First-principles data

| Formula | Symmetry | System | Theory | Remark | Result |
|---|---|---|---|---|---|
| MgCd2Hg2Te5 | Cm | Zn substituting for Hg (site 1 of 2), 1 in 6 | r2SCAN+D3(BJ)-ATM | - | theoretical widest gap in the density of states around E<sub>F</sub> 0.929 eV; theoretical energy of the lowest unoccupied state relative to the highest occupied state 0.929 eV |
| Zn<sub>2</sub>Ga | I4/mmm | - | WC | - | density of electronic states g(E) within roughly 0.4 eV on either side of the Fermi level 0.247 states/eV per atom |
| GdRuO4 | P21/c | - | SevenNet-l3i5 (machine-learned potential) | not the ground state | lowest optical-branch frequency at the BZ center (negative for an imaginary mode) 42.07 cm⁻¹ |
| BeZn<sub>3</sub>Se<sub>4</sub> | P-43m | - | DD-r2SCANH | - | theoretical widest gap in the density of states around E<sub>F</sub> 3.460 eV; theoretical energy of the lowest unoccupied state relative to the highest occupied state 3.460 eV |